DFT results

Hf3Se4Te2 (#156) was studied in HSE06+D3(BJ), where its computed energy gap equals 0.0 eV.

Ta2TiCo9 (#164) was studied in PBEsol+SOC, where its computed energy gap equals 0.0 eV.